Computed values

Within HSE, interstitial In near the a-Al$_{2}$O$_{3}$/a-InGaZn$_{4}$O$_{7}$ interface (depth 1.6 Å in amorphous InGaZn$_{4}$O$_{7}$ measured from interface 2, bonds to 5 O in the +3 charge state and to 4 O and 1 Zn in the +1 state) (remark: one site in one model; one charge is only metastable; the glass itself may hold the carrier; includes a wider rearrangement of the stack; the defect moves or rebonds away from this site; not converged with the cell's size; its depth differs with its charge; this method missed its lab check; includes rebonding) is found to have a 1D configuration coordinate offset ΔQ, charge states +3/+1 of 64.0 amu^½ Å. Interstitial silicon ($\mathrm{Si_{i}}$) in 3C-SiC (spin magnetic moments of 1 and 0 μB in charge states +1 and 0, respectively) was studied in HSE (remark: one charge is never the lowest (negative U)), where its mass-weighted lattice relaxation ΔQ between the +1 and 0 charge states equals 0.68 amu^½ Å and its ΔR$_{max}$ between charge states +1 and 0 equals 0.05 angstrom. Cd on Zr's site in monoclinic ZrO2 (P21/c) (net spin 0 μB at charge 0 and 1 μB at charge -1) was studied in r²SCAN (remark: one charge is never the lowest (negative U)), where its mass-weighted lattice relaxation ΔQ between the 0 and -1 charge states equals 4.36 amu^½ Å and its ΔR$_{max}$ between charge states 0 and -1 equals 0.77 angstrom. Within HISS, a defect pair of magnesium replacing hafnium and titanium replacing hafnium ($\mathrm{Mg_{Hf}}$–$\mathrm{Ti_{Hf}}$) in monoclinic HfO$_{2}$ (P2$_{1}$/c) (spin magnetic moments of 1 and 0 μB in charge states -1 and -2, respectively) (remark: one charge is never the lowest (negative U)) is found to have a mass-weighted lattice relaxation ΔQ between the -1 and -2 charge states of 3.31 amu^½ Å and a ΔR$_{max}$ between charge states -1 and -2 of 0.18 angstrom. Cobalt replacing aluminum ($\mathrm{Co_{Al}}$) in alpha-Al$_{2}$O$_{3}$ (R-3c) (total magnetic moment 2 μB for q = 0 and 3 μB for q = -1, metastable configuration at q = 0) was studied in HSE (remark: a lower electronic state was found), where its mass-weighted lattice relaxation ΔQ between the 0 and -1 charge states equals 1.59 amu^½ Å and its ΔR$_{max}$ between charge states 0 and -1 equals 0.15 angstrom. Within HISS, molybdenum replacing gallium ($\mathrm{Mo_{Ga}}$) in zinc-blende GaAs (spin magnetic moments of 2 and 1 μB in charge states +1 and 0, respectively) (remark: the spin is unsure) is found to have a mass-weighted lattice relaxation ΔQ between the +1 and 0 charge states of 1.10 amu^½ Å and a ΔR$_{max}$ between charge states +1 and 0 of 0.03 angstrom. A defect pair of carbon replacing oxygen and fluorine replacing oxygen ($\mathrm{C_{O}}$–$\mathrm{F_{O}}$) in α-quartz SiO$_{2}$ (spin magnetic moments of 1 and 0 μB in charge states 0 and -1, respectively) was studied in HSE, where its mass-weighted lattice relaxation ΔQ between the 0 and -1 charge states equals 1.59 amu^½ Å and its ΔR$_{max}$ between charge states 0 and -1 equals 0.11 angstrom. A defect pair of a substitutional germanium atom and the carbon interstitial ($\mathrm{Ge_{Si}}$–$\mathrm{C_{i}}$) in Si-I (spin magnetic moments of 0 and 1 μB in charge states 0 and -1, respectively) was studied in DD-r2SCAN, where its mass-weighted lattice relaxation ΔQ between the 0 and -1 charge states equals 1.80 amu^½ Å and its ΔR$_{max}$ between charge states 0 and -1 equals 0.31 angstrom. Mn on Ga's site next to interstitial H in wurtzite GaN (P63mc) (net spin 3 μB at charge +2 and 4 μB at charge +1) was studied in DD-r2SCAN (remark: the pair isn't bound at some charges), where its mass-weighted lattice relaxation ΔQ between the +2 and +1 charge states equals 1.81 amu^½ Å and its ΔR$_{max}$ between charge states +2 and +1 equals 0.14 angstrom. Gold replacing aluminum ($\mathrm{Au_{Al}}$) in wurtzite AlN (spin magnetic moments of 2 and 3 μB in charge states +2 and +1, respectively) was studied in HISS, where its mass-weighted lattice relaxation ΔQ between the +2 and +1 charge states equals 5.65 amu^½ Å and its ΔR$_{max}$ between charge states +2 and +1 equals 0.69 angstrom. Within HSE, Ta on Hf's site in HfZrO4 (Pc) (net spin 1 μB at charge -2 and 0 μB at charge -3) (remark: one charge is never the lowest (negative U)) is found to have a mass-weighted lattice relaxation ΔQ between the -2 and -3 charge states of 8.42 amu^½ Å and a ΔR$_{max}$ between charge states -2 and -3 of 0.51 angstrom. Iron replacing yttrium ($\mathrm{Fe_{Y}}$) in C-type Y$_{2}$O$_{3}$ (6-coordinate Y site, mean Y–O bond length 2.28 Å, spin-only moments 4 μB (charge +1) and 5 μB (charge 0)) was studied in HISS, where its mass-weighted lattice relaxation ΔQ between the +1 and 0 charge states equals 2.47 amu^½ Å and its ΔR$_{max}$ between charge states +1 and 0 equals 0.21 angstrom. A silicon antisite on the hafnium site ($\mathrm{Si_{Hf}}$) in HfSiO$_{4}$ (I4$_{1}$/amd) (spin magnetic moments of 2 and 1 μB in charge states +2 and +1, respectively) was studied in DD-r2SCAN (remark: the same atoms are lower as another defect), where its mass-weighted lattice relaxation ΔQ between the +2 and +1 charge states equals 2.81 amu^½ Å and its ΔR$_{max}$ between charge states +2 and +1 equals 0.15 angstrom. an O vacancy near the interface of a HfO$_{2}$ and SiO$_{2}$ bilayer on Si(001), HfO$_{2}$ outermost (d = 2.8 Å on the amorphous HfO$_{2}$ side of interface 3 (second SiO$_{2}$/HfO$_{2}$ interface), coordinated by 4 Hf) was studied in HSE (remark: one site in one model; the defect moves or rebonds away from this site; a lower structure may be missing; this method missed its lab check; includes rebonding), where its 1D configuration coordinate offset ΔQ, charge states +2/0 equals 15.9 amu^½ Å. Within r²SCAN, Zn on Ga's site next to a vacancy of Ga in InGaZnO4 (P2/m) (with its cations ordered, net spin 0 μB at charge -2 and 1 μB at charge -3, in a metastable form at charge -2) (remark: one charge is never the lowest (negative U); may be a broken-symmetry spin state; the pair isn't bound at some charges) is found to have a mass-weighted lattice relaxation ΔQ between the -2 and -3 charge states of 1.29 amu^½ Å and a ΔR$_{max}$ between charge states -2 and -3 of 0.07 angstrom. Within HSE, C interstitial near the interface of SiO$_{2}$ on the (0001) and (000-1) faces of 4H-SiC, model 3 (5.0 Å inside the a-SiO$_{2}$ layer, measured from interface 2 with the C-face (000-1) of 4H-SiC, charge +2: bonded to 1 O + 1 Si, charge -2: bonded to 1 O + 2 Si) (remark: one site in one model; includes a wider rearrangement of the stack; not converged with the cell's size; this method missed its lab check; includes rebonding) is found to have a 1D configuration coordinate offset ΔQ, charge states +2/0 of 7.4 amu^½ Å. Within HSE, Zn on the Si site near the a-SiO$_{2}$/a-InGaZnO$_{4}$ heterointerface (interface model 2) (z = 1.6 Å into a-SiO$_{2}$ (z = 0 at interface 2), bonding neighbors: 4 O) (remark: one site in one model; a metastable level; includes a wider rearrangement of the stack; not converged with the cell's size; this method missed its lab check; includes rebonding) is found to have a 1D configuration coordinate offset ΔQ, charge states 0/-1 of 28.7 amu^½ Å. Within HISS, a defect pair of a silicon antisite on the nitrogen site and the hydrogen interstitial ($\mathrm{Si_{N}}$–$\mathrm{H_{i}}$) in β-Si$_{3}$N$_{4}$ (P6$_{3}$/m) (3-coordinate N site, mean N–Si bond length 1.74 Å, spin-only moments 1 μB (charge -1) and 0 μB (charge -2), charge -1 in a higher-lying local minimum) (remark: one charge is never the lowest (negative U); the pair isn't bound at some charges) is found to have a mass-weighted lattice relaxation ΔQ between the -1 and -2 charge states of 3.07 amu^½ Å and a ΔR$_{max}$ between charge states -1 and -2 of 0.45 angstrom. Tantalum replacing gallium ($\mathrm{Ta_{Ga}}$) in CuAu-type InGaAs$_{2}$ (spin magnetic moments of 0 and 1 μB in charge states +2 and +1, respectively) was studied in HISS, where its mass-weighted lattice relaxation ΔQ between the +2 and +1 charge states equals 1.59 amu^½ Å and its ΔR$_{max}$ between charge states +2 and +1 equals 0.05 angstrom. interstitial O near the a-Al$_{2}$O$_{3}$/a-InGaZnO$_{4}$ interface (1.5 Å into the amorphous InGaZnO4 from interface 2, bonded to 1 In + 2 O at charge +2, bonded to 1 Al + 1 Ga + 1 In + 1 Zn at charge -2) was studied in HSE (remark: one site in one model; the glass itself may hold the carrier; not converged with the cell's size; this method missed its lab check; includes rebonding), where its 1D configuration coordinate offset ΔQ, charge states +2/+1 equals 11.1 amu^½ Å.